Simulation summary

reaction Co(acac)2* → Co(CH3C(O)CHC(CH2)O)(acac)* + H* on Co/Si-terminated CoSi(100) precovered with 5.1 CH3 per nm², 1.56 nm² cell, acac: acetylacetonate | RPBE//rev-vdW-DF2 (remark: any barrier to entering the layer is left out) | apparent activation barrier, referenced to the gas-phase reactant: 3.36 eV
t-phase Hf$_{0.5}$Zr$_{0.5}$O$_2$ (P42/nmc) with 3.12% Zn (cation-site basis) and 1.56% compensating O vacancies (O-site basis), clamped to the polar phase's (001) plane at +2% biaxial strain, in its own lowest orientation, one quasi-random Zr16Hf15ZnO63 cell | LDA (remark: the same calculation in r2SCAN+rVV10 missed its lab check; the tetragonal cell is distorted, and is tetragonal only on average) | film energy relative to the polar orthorhombic phase (Pca2_1) film: 35.8 meV per formula unit
HfAl$_2$O$_5$ in the amorphous state, one H2 molecule, at one cell's lowest site, centred 2.39 Å from the nearest atom of the undisturbed glass, closest contact H to O 2.16 Å | PBE0-D3(BJ) on r2SCAN+rVV10 geometries (remark: not checked against measurements; a learned potential made the glass; for the intact gas, which may also react with the glass) | solution energy E$_{sol}$ (gas-phase reference, negative = bound): 0.08 eV
wurtzite Al$_{0.67}$Sc$_{0.33}$N(0001) film sandwiched between two Pt(111) electrodes under short-circuit boundary conditions, 8 cation planes thick, ordered alloy with zigzag chains of the rarer cation, fcc Pt strained to fit the film, abrupt single-domain model, polarized from bottom to top, with one added H atom in the layer of cation plane 6 from the bottom, one per 55 Å², neutral cell, planes counted from the interface that the polarization points away from | r2SCAN+rVV10 (remark: not checked against measurements) | LDOS at E$_F$ (cation plane 7): 0.0078 per eV per cation | LDOS at E$_F$ (cation plane 8): 0.018 per eV per cation
β-Si$_3$N$_4$(0001) terminated with 6.0 NH$_2$ and 6.0 NH groups per nm², reaction N-H* + TiCp(NMe2)3 → N-Ti(C5H5)(NMe2)2* + HNMe2 (first ligand exchange), 1.50 nm² cell | transition-state theory on rev-vdW-DF2//r2SCAN+rVV10 (remark: r2SCAN+rVV10 missed its lab check on barriers) | log10 surface reaction rate constant (s⁻¹, from the adsorbed state, 100 °C): -7.7 | log10 surface reaction rate constant (s⁻¹, from the adsorbed state, 200 °C): -3.5 | log10 surface reaction rate constant (s⁻¹, from the adsorbed state, 300 °C): -0.8 | log10 surface reaction rate constant (s⁻¹, from the adsorbed state, 400 °C): 1.0
initially bare amorphous HfO2, then modified (O replaced by 2 F: 2.5 per nm²), recoil ejection of HfF from the surface, kick along the outward normal to the group HfF as a whole, which has 2 Hf-O and 2 Hf-F bonds to the surface and whose Hf lies 1.83 Å below the highest atom, 1.19 nm² cell at 0 K | r2SCAN molecular dynamics (remark: not checked against measurements; a learned potential made the glass) | estimated asymptotic outward kinetic energy of HfF$_3$O for an initial recoil energy of 17.42 eV: 1.50 eV | estimated asymptotic outward kinetic energy of HfF$_3$O for an initial recoil energy of 27.61 eV: 10.75 eV
gaseous RhH(PF3)4 | ωB97X-D3(BJ) | magnitude of the dipole moment: 0.47 D
Wulff shape of α-PbO2-type (Pbcn) TiO2, with water at a chemical potential of -1.0 eV from a free molecule's energy at 0 K, built from the faces (001), (100), (110) | r2SCAN+rVV10 (remark: not checked against measurements) | (110) facet area fraction: 72 % | (001) facet area fraction: 28 % | (100) facet area fraction: 0.0 %
the reaction OH* → H* + O* on Si-terminated Mo3Si(110) precovered with 17.7 Si per nm², 1.35 nm² cell | harmonic transition-state theory on optB88-vdW//rev-vdW-DF2 (remark: the same calculation in rev-vdW-DF2 missed its lab check on clean surfaces' barriers; the search may have missed a lower arrangement of the layer; the barrier may be too low, as DFT didn't follow the whole path) | log10(k$_1$/s⁻¹), forward step, T = 200 °C: 5.4 | log10(k$_1$/s⁻¹), forward step, T = 300 °C: 6.7 | log10(k$_1$/s⁻¹), forward step, T = 400 °C: 7.6
α-cristobalite SiO2(101) with 4.9 NH2 per nm², band of the Si-N stretch of NH2 bonded to Si (3 modes per cell) at the reacting site before the step N-H* + Hf(NEtMe)4 → N-Hf(NEtMe)3* + HNEtMe, 1.6 nm² cell | r2SCAN+rVV10 (remark: one of several forms of this termination) | average length of the stretching bonds: 1.707 Å | interatomic force constant along the bond axis, from the Cartesian Hessian: 22.6 eV/Å²
α-Al$_2$O$_3$, carbon–zirconium complex (CAl–ZrAl), charge +1, spin 1/2, about C3 symmetry, nucleus: O with 1 C at 1.39 Å and 3 Al at 1.96 to 2.21 Å, 1.39 Å from the atom with the most spin, mean of 3 alike | HSE06 (remark: this charge is never the stable one) | ¹⁷O isotropic hyperfine coupling constant: -36.0 MHz | uniaxial hyperfine constant b of the oxygen-17 nucleus (A∥ = a + 2b): -12.7 MHz | nuclear quadrupole coupling constant of ¹⁷O: -9.25 MHz | asymmetry of the EFG tensor: 0.23 | Voronoi spin population of the atom: 0.065 electrons | atomic s spin population ρ$_s$ (PAW sphere): 0.004 electrons
aqueous oxidation of the Si-Sb bond of SiH2(OH)-SbH2 (a cluster model of antimony-doped silicon) by H2O2 with NH3, 3 further explicit waters, etchant at 1 mol/L, its parts already together, multistep oxidation | LC-ωPBE-D3(BJ)/SMD//B3LYP-D4 (remark: this method missed its lab check; in ωB97M-V/SMD it lies below a neighboring minimum, so is no barrier from that side) | Gibbs free energy change ΔG on going from the separated reactants to the second TS (Si–Sb scission) at 25 °C: 34.4 kJ mol⁻¹
the first intermediate in the aqueous cleavage of the Si-Ge bond of Si(OH)2F-GeH3 (a cluster model of SiGe) by HF, 3 further explicit waters, etchant at 1 mol/L, associative path; at this point: adduct | ωB97M-V/SMD//B3LYP-D4 | Si-Ge WBO (bond to leaving group): 0.87 | IAO charge on the central Si atom: 1.62 e | intrinsic atomic orbital (IAO) charge of the departing germanium: 0.12 e
H-passivated AlN(000-1), reaction Mg(C5H5)2(g) + H* → MgC5H5* + C5H6(g) (exchange with a surface group; the molecule's C atom bonds to the surface group's H atom, and the rest of the molecule stays on the surface) at a surface N atom, H on three top atoms in four, 1.00 nm² cell | HSE06-D3(BJ)//r2SCAN+rVV10 (remark: not checked against measurements) | E$_{ads}$ of the unreacted molecule (negative = bound): -1.32 eV | reaction energy from separated reactants to adsorbed products, before desorption: -1.03 eV | E$_{des}$ (product): 0.75 eV
HfZrO4 in Pc, La on Hf's site next to a vacancy of O, polar orthorhombic phase, Hf and Zr in alternate (001) planes, charge +2, spin 1/2, on the O site with 2 Hf and 1 Zr at a mean 2.11 Å, about C1 symmetry, nucleus: La with 8 O at 2.28 to 3.24 Å, part of the defect, 4.7 Å from the atom with the most spin | HSE06 (remark: the defect's images may have set the spin's place; the isotropic part lacks core polarization) | smallest-magnitude principal value of the ¹³⁹La hyperfine tensor: 14.9 MHz | intermediate-magnitude principal value of the ¹³⁹La hyperfine tensor: 14.9 MHz | largest-magnitude principal value of the ¹³⁹La hyperfine tensor: 67.3 MHz
Si, sulfur–selenium complex (SSi–SeSi), charge +2, C3v symmetry, atom: the defect's S, with 3 Si as neighbours | PBEsol at r2SCAN's lattice | Einstein frequency along the stiffest axis (all other atoms fixed, 64-site supercell, single k-point): 304 cm⁻¹
amorphous In-Ga-O with In:Ga = 1:5, O atom (neighbours Ga at 1.82 Å (which has 5 O), Ga at 1.85 Å (5 O)), defect-free, quenched sample 5, 1 eV broadening, energy scale calibrated to ZnO's measured peak | r2SCAN with half a core hole (remark: not checked against measurements; a learned potential made the glass) | σ$_{peak}$ (O K-edge absorption, 1st of 3 peaks): 1.32 Mb | maximum cross-section σ$_{max}$ of O K-edge absorption peak 2 of 3: 0.83 Mb | O K-edge absorption cross section at the 3rd of 3 peaks: 0.58 Mb
4H-SiC in P63mc, Cl on C's site next to P on C's site, 4H polytype, charge -1, spin 1/2, on the hexagonal site of C and the quasi-cubic site of C, about C1 symmetry, nucleus: Si with 3 C at 1.83 to 1.84 Å and 1 Cl at 2.38 Å, with the most spin | DD-PBE0 on HSE06 geometries (remark: probably depends on the cell's size; the isotropic part lacks core polarization) | isotropic part of the ²⁹Si hyperfine tensor: -57.4 MHz | ²⁹Si dipolar hyperfine coupling T (A∥ = a$_{iso}$ + 2T): -35.2 MHz
H at an interstitial site in amorphous Sn-Zn oxide (Sn:Zn = 1:2 at. ratio), mean over sites | HISS (remark: a learned potential made the glass; not checked against measurements) | lowest single-hop barrier for proton transfer to another O, charge +1: 0.72 eV
the 180° domain wall on (11-20) in R3c LiNbO3, the Y wall | HSE06 on r2SCAN+rVV10 geometries (remark: not checked against measurements) | computed band gap (of a single domain, on the supercell's k-mesh): 5.01 eV | computed band gap (with the walls, on the supercell's k-mesh): 4.52 eV | VBM shift relative to a single domain: 0.08 eV | CBO relative to a single domain: -0.41 eV
As$_2$Se$_3$ in the amorphous state, reaction Se-Se + H2O → Se-OH + H-Se of one molecule with one Se-Se bond, at one 2.36 Å bond picked for a low transition state, with the attacked Se bonded to 1 Se and 1 As, and the leaving Se to 1 Se and 1 As at an angle of 99° to the bond | r2SCAN+rVV10 (remark: a learned potential made the glass; a higher saddle may lie on the way) | ZPE(TS) − ZPE(free gas) − ZPE(empty glass): -0.06 eV
solid Pt(cod)(C4F9)2 (C4F9 has SMILES F[C-](F)C(F)(F)C(F)(F)C(F)(F)F), molecular crystal, space group P-1, 4 formula units per primitive cell | r2SCAN+rVV10//rev-vdW-DF2 (remark: the same calculation in rev-vdW-DF2 missed its lab check on differences between like compounds) | electronic sublimation energy (no vibrational corrections): 154.8 kJ mol⁻¹ | enthalpy of sublimation at 298 K, estimated as the static sublimation energy minus 2RT: 149.9 kJ mol⁻¹
clean Al(110) + 8.9 O/nm², recoil ejection of O from the surface, kick along the outward normal to the O atom, which has 2 O-Al bonds to the surface and is outermost, 0.90 nm² cell at 0 K | r2SCAN molecular dynamics (remark: not checked against measurements) | estimated outward kinetic energy of the ejected O atom after a recoil of 11 eV: 0.11 eV | estimated outward kinetic energy of the ejected O atom after a recoil of 12.41 eV: 2.14 eV
amorphous indium gallium zinc oxide with an atomic ratio of In:Ga:Zn = 2:3:1, O atom (bonded to 1 In and 2 Ga; 3.18 Å from the defect) at an O vacancy holding one H (charge -1; as H on metal; the missing O was bonded to 2 In, 1 Ga and 1 Zn; nearest metals In at 2.1 Å, Zn at 2.1 Å, Ga at 2.3 Å, In at 2.9 Å and Ga at 3.4 Å) | HSE06 on r2SCAN geometries (remark: such values missed their lab check; a learned potential made the glass; it may ionize in a larger cell; metals trap two of the electrons, and in HSE06 such forms are almost never as stable as charge +1) | C_Q(¹⁷O): 6.10 MHz
one H atom on free-standing monolayer h-BN with a 21.8° tilt boundary of pentagons and heptagons, with B-B bonds, the relaxed defect's two sides differ, and one is called the upper | r2SCAN+rVV10 (remark: r2SCAN+rVV10 missed the one such barrier measured; the atom probably desorbs more easily than it passes) | barrier to pass through the sheet from where it lands, from above: 1.66 eV | activation energy for crossing the sheet upward from its landing site: 1.27 eV
Al(CH$_3$)$_2$Cl on Al/Ir-terminated IrAl(110) with 2.9 preadsorbed CH$_2$CHCH$_2$ per nm², 1.02 nm² cell | rev-vdW-DF2 | net Bader charge of the adsorbate: 0.29 e | ΔΦ$_{ads}$: 0.42 eV | highest harmonic vibrational frequency of the adsorbate: 3049 cm⁻¹
gaseous Y(iPr-fmd), name: (N,N'-diisopropylformamidinato)yttrium | G0W0@ωB97X-D3(BJ)//ωB97X-D3(BJ) (remark: not checked against measurements) | ionization energy of occupied level 7, counted from the highest, degenerate levels grouped: 12.6 eV | ionization energy of occupied level 8, counted from the highest, degenerate levels grouped: 13.1 eV | ionization energy of occupied level 9, counted from the highest, degenerate levels grouped: 13.5 eV | ionization energy of occupied level 10, counted from the highest, degenerate levels grouped: 13.8 eV | ionization energy of occupied level 11, counted from the highest, degenerate levels grouped: 13.9 eV | ionization energy of occupied level 12, counted from the highest, degenerate levels grouped: 14.6 eV
fully NH-covered TiN(111), with NH on the N sites that continue the bulk lattice, Hf atom (bonded to 4 I, and to 3 N of the surface) of intact adsorbed HfI4, coverage 1.08 per nm² | r2SCAN+rVV10 (remark: an idealized termination) | minimum bond distance r$_{min}$(Hf–I): 2.93 Å | maximum Hf–I bond length: 3.03 Å | shortest Hf–N_surf bond distance: 2.24 Å | d$_{max}$(Hf–N_surf): 2.34 Å | Δz above the uppermost heavy atom of the adsorbate-free surface: 1.7 Å
RhSi in Pnma, vacancy-assisted silver migration, on Rh's site, paired with a vacancy of Rh, axes b < a < c | r²SCAN | q$_{Bader}$(Ag) at the transition state: -0.24 e | local magnetic moment on Ag in the transition state: 0 μ_B | defect relaxation volume in the saddle-point configuration: 6.5 Å³ | shortest Ag–Si separation in the transition-state geometry: 2.50 Å | shortest Ag–Rh separation in the transition-state geometry: 2.91 Å
Si-Si bond-breaking attack of HF$_2$⁻(aq) on the SiH(SiH$_3$)$_2$-SiH$_3$ cluster model of silicon, 2 further explicit waters, etchant at 1 mol/L, associative path | ωB97M-V/C-PCM//B3LYP-D4 (remark: this method missed its lab check) | overall free-energy barrier ΔG‡ (25 °C, largest climb from the reactants or any earlier minimum): 108.6 kJ mol⁻¹ | log10 k (Eyring, per bond, k in s⁻¹, 25 °C, 1 M etchant): -6.2
surface reaction SiH$_3$CH$_3$(a) → CH$_3$(a) + SiH$_3$(a) on Si-terminated TaSi$_2$(10-12) with I preadsorbed at 6.5 atoms nm⁻², 1.53 nm² cell | optB88-vdW//rev-vdW-DF2 (remark: the same calculation in rev-vdW-DF2 missed its lab check on clean surfaces' barriers; the barrier may be far too high, as the path may not begin at the reactant's lowest pose; the surface itself rearranges; the search may have missed a lower arrangement of the layer; only an estimate, as no saddle converged; the clean surface's value is doubtful) | ΔE$_{TS}$ relative to the clean surface (gas-phase reference for both): 1.37 eV
clean c-TaN(100) with a distorted structure, C atom (bonded to 2 H, C and Al) of intact adsorbed AlEt3, coverage 0.65 per nm² | r2SCAN ΔSCF on r2SCAN+rVV10 geometries (remark: not checked against measurements; the thin slab distorts; the surface is metastable, as it has a lower form; the slab is probably too thin, so it may be 0.4 eV off; the hole is probably overscreened in this small cell) | core-level C 1s binding-energy shift (relative to C bonded to 2 H, C and Al in gaseous AlEt3, after adding the adsorbate-free surface's work function): -1.55 eV | final-state (screening) part of the C 1s shift (relative to C bonded to 2 H, C and Al in gaseous AlEt3, after adding the adsorbate-free surface's work function): -1.53 eV